Q: What does MACE-MPA-0 (machine-learned potential) give for Au2AgGa [R-3m, no. 166]?
A: The bulk modulus B_0 is 86 GPa.

Task: estimate the PET-OMAD-S (machine-learned potential) result for cubic antiperovskite Sr3SnO.
Answer: bulk modulus B_0 48 GPa

Task: estimate the PET-OMAD-S (machine-learned potential) result for ZnInGa [P4/nmm].
Answer: bulk modulus B_0 53 GPa

Task: estimate the PBEsol result for Zr2TiCu [P4/mmm, no. 123].
Answer: bulk modulus B_0 117 GPa

Task: estimate the PBEsol result for KRbGeAs2 [Ima2, no. 46].
Answer: bulk modulus B_0 21 GPa

Q: What does PET-OMat-S (machine-learned potential) give for La3In2 [Immm]?
A: The bulk modulus B_0 is 38 GPa.

Task: estimate the PET-OMAD-S (machine-learned potential) result for Al2BiPTe4 [P2/m, no. 10].
Answer: bulk modulus B_0 57 GPa

Q: What does PBEsol give for Sc6As2PS3 [C2/m, no. 12]?
A: The bulk modulus B_0 is 100 GPa.

Task: estimate the PBEsol result for Na2AlH5 [P4/mmm, no. 123].
Answer: bulk modulus B_0 25 GPa

Q: What does PBEsol give for CaZrIr [P4/nmm, no. 129]?
A: The bulk modulus B_0 is 75 GPa.

Q: What does PET-MAD-S 1.6 (machine-learned potential) give for Ti3Rh2Pt [P4/mmm]?
A: The bulk modulus B_0 is 165 GPa.

Q: What does PET-OMat-S (machine-learned potential) give for Ta2CrMn2Re [C2/m, no. 12]?
A: The bulk modulus B_0 is 223 GPa.

Task: estimate the SevenNet-l3i5 (machine-learned potential) result for LiCd2AlSe4 [I-4, no. 82].
Answer: bulk modulus B_0 37 GPa

Task: estimate the PBEsol result for Ti2Pt2GeSn [R3m, no. 160].
Answer: bulk modulus B_0 159 GPa

Q: What does rigid-ion Morse (force field) give for Mg5Zn2O7 [I4/mmm, no. 139]?
A: The bulk modulus B_0 is 174 GPa.

Task: estimate the PET-MAD-S 1.6 (machine-learned potential) result for Ba4Cd2BiAsSb2 [Pm, no. 6].
Answer: bulk modulus B_0 30 GPa